Ac3Fe2Ge6 (P-4m2) by DFT-r2SCAN -> ΔEf -0.5 eV per atom